Simulation summary

Crystal & Space group & Theory & Remark & Result \\
\hline
hexagonal NbSi$_{2}$ (0001)/orthorhombic KO (111) & - & r2SCAN+rVV10 with HSE06 band edges & this method failed a lab check: a barrier's change between two metals on one substrate & electron barrier 2.69 eV; hole barrier 1.55 eV \\
LiCoO₂ (101̄4) covered by AlInN₂ (100) [wurtzite (11-20)] & - & r2SCAN+rVV10 with HSE06 band edges & - & valence offset (film less substrate) 0.601 eV; conduction offset (film less substrate) -1.14 eV \\
BaTi$_{2}$Nb$_{2}$O$_{6}$ & P4/mmm, #123 & DFT-r2SCAN & - & net magnetic moment 0.00 μB/atom \\
cubic LuRh$_{2}$ (100)/tetragonal TiAl$_{3}$ (112) interface & - & r2SCAN+rVV10 & - & work of separation 3.86 J/m²; shortest distance across 2.38 Å; contact potential 0.212 eV \\
C2/c Bi2Se3O10(11-1) on Fm-3m CaSe(100) & - & r2SCAN+rVV10 & - & work of separation 0.545 J/m²; shortest distance across 2.23 Å; interface dipole 0.721 eV \\
C2/m Nb6C5(110) on P-3m1 Ge2Sb2Te5(0001) & - & r2SCAN+rVV10 with HSE06 band edges & this method failed a lab check: a barrier's change between two metals on one substrate & electron barrier 0.0721 eV; hole barrier 0.261 eV \\
bcc Nb (110)/trigonal BaMg$_{2}$Sb$_{2}$ (0001) interface, lattice match 2 & - & r2SCAN+rVV10 & - & shortest distance across 2.85 Å; interface dipole 1.54 eV \\
amorphous SiO$_{2}$ with a W$_{3}$Cu metal gate & - & r2SCAN with HSE06 band edges & a learned potential made the glass; doubtful & hole barrier 5.03 eV \\
AlAs/GaAs0.5625P0.4375 on GaAs0.8125P0.1875(001) & - & HSE06+SOC & - & electron barrier from the first layer into the second 0.269 eV; hole barrier from the first layer into the second -0.395 eV; calculated first layer's gap 1.91 eV; calculated second layer's gap 1.78 eV \\
orthorhombic AlGaN$_{2}$ (100) [wurtzite (11-20)]/monoclinic ZrS$_{3}$ (001) interface & - & r2SCAN+rVV10 & - & work of separation 0.370 J/m²; shortest distance across 2.88 Å; interface dipole 0.444 eV \\
Fm-3m Ag(111) on R-3 La4Ti3O12(0001) & - & r2SCAN+rVV10 & this method failed a lab check: work of separation & work of separation 0.768 J/m² \\
Cmcm Ca3VN3(100) on P3221 SiO2(10-10) & - & r2SCAN+rVV10 & - & shortest distance across 1.69 Å \\